DFT results

We ran PBEsol on tetragonal RhCu [I41/amd, No. 141] and found that its average volume per atom is 12.5 A^3/atom. When Sc7AlN8 [I4/mmm] is calculated with SevenNet-l3i5+D3(BJ) (machine-learned potential), the average volume per atom is 10.9 A^3/atom.